{"formula": "NaTiSi2O6", "sg": "P-1", "xc": "r2SCAN+U", "maximum sphere-projected spin moment [μ_B]": 0.69}
{"formula": "In2CoTi6", "sg": "No. 189", "xc": "r2SCAN", "maximum sphere-projected spin moment [μ_B]": 0.87}
{"formula": "Co7O12As2", "sg": "No. 74", "xc": "r2SCAN+U", "maximum sphere-projected spin moment [μ_B]": 2.59, "splitting between spin-up and spin-down bands averaged over the top 1 eV of filled states [eV]": 0.017, "mean spin-splitting energy over the first 1 eV of the unoccupied bands [eV]": 0.006, "ΔE (lowest non-altermagnetic order minus lowest altermagnetic order) [meV per magnetic atom]": 0.0}
{"formula": "MnSb2F8", "sg": "C2/m", "xc": "r2SCAN+U+rVV10", "maximum sphere-projected spin moment [μ_B]": 4.26}
{"formula": "Ga6Co6Hf", "sg": "No. 71", "xc": "r2SCAN", "maximum sphere-projected spin moment [μ_B]": 1.69, "ΔE (lowest non-altermagnetic order minus lowest altermagnetic order) [meV per magnetic atom]": -101}
{"formula": "NpPdKTe3", "sg": "No. 11", "xc": "r2SCAN+rVV10", "maximum sphere-projected spin moment [μ_B]": 3.53}
{"formula": "LaCoPdSi2", "sg": "I-4m2", "xc": "r2SCAN", "maximum sphere-projected spin moment [μ_B]": 1.53}
{"formula": "V2CuCaO7", "sg": "No. 13", "xc": "r2SCAN+U", "maximum sphere-projected spin moment [μ_B]": 0.71, "ΔE (lowest non-altermagnetic order minus lowest altermagnetic order) [meV per magnetic atom]": -0.1}
{"formula": "Cr5KS8", "sg": "No. 12", "xc": "r2SCAN", "maximum sphere-projected spin moment [μ_B]": 2.73}
{"formula": "NiScIO6", "sg": "P-31c", "xc": "r2SCAN", "maximum sphere-projected spin moment [μ_B]": 1.70, "splitting between spin-up and spin-down bands averaged over the top 1 eV of filled states [eV]": 0.018, "mean spin-splitting energy over the first 1 eV of the unoccupied bands [eV]": 0.021, "ΔE (lowest non-altermagnetic order minus lowest altermagnetic order) [meV per magnetic atom]": 2.9}
{"formula": "InZn2Ti3", "sg": "No. 123", "xc": "r2SCAN", "maximum sphere-projected spin moment [μ_B]": 0.82}
{"formula": "AgCo2Y2", "sg": "No. 65", "xc": "r2SCAN", "maximum sphere-projected spin moment [μ_B]": 1.49}
{"formula": "FeNaCl3", "sg": "No. 11", "xc": "r2SCAN+U+rVV10", "maximum sphere-projected spin moment [μ_B]": 3.57}
{"formula": "CuCo2Y6", "sg": "No. 71", "xc": "r2SCAN", "maximum sphere-projected spin moment [μ_B]": 1.09}
{"formula": "LuAg2NaF8", "sg": "No. 97", "xc": "r2SCAN", "maximum sphere-projected spin moment [μ_B]": 0.58, "ΔE (lowest non-altermagnetic order minus lowest altermagnetic order) [meV per magnetic atom]": -6.5}
{"formula": "YCoSn", "sg": "P-62m", "xc": "r2SCAN", "maximum sphere-projected spin moment [μ_B]": 1.57, "ΔE (lowest non-altermagnetic order minus lowest altermagnetic order) [meV per magnetic atom]": -39}
{"formula": "PuS2Br2", "sg": "No. 12", "xc": "r2SCAN+rVV10", "maximum sphere-projected spin moment [μ_B]": 4.15}
{"formula": "Mn3Cr3P2", "sg": "No. 5", "xc": "r2SCAN", "maximum sphere-projected spin moment [μ_B]": 3.24, "ΔE (lowest non-altermagnetic order minus lowest altermagnetic order) [meV per magnetic atom]": -14}
{"formula": "U2CeNa3N6", "sg": "No. 12", "xc": "r2SCAN", "maximum sphere-projected spin moment [μ_B]": 0.85}
{"formula": "ScAgTlBr6", "sg": "No. 5", "xc": "r2SCAN+rVV10", "maximum sphere-projected spin moment [μ_B]": 0.26}
{"formula": "Rh5VTa2", "sg": "No. 55", "xc": "r2SCAN", "maximum sphere-projected spin moment [μ_B]": 1.39, "ΔE (lowest non-altermagnetic order minus lowest altermagnetic order) [meV per magnetic atom]": -22}
{"formula": "Cs3Y2NpS6", "sg": "C2/m", "xc": "r2SCAN+rVV10", "maximum sphere-projected spin moment [μ_B]": 3.63}
{"formula": "CoRhSb2", "sg": "Pnnm", "xc": "r2SCAN", "maximum sphere-projected spin moment [μ_B]": 1.01}
{"formula": "RuOF", "sg": "No. 84", "xc": "r2SCAN", "maximum sphere-projected spin moment [μ_B]": 0.35, "ΔE (lowest non-altermagnetic order minus lowest altermagnetic order) [meV per magnetic atom]": -3.9}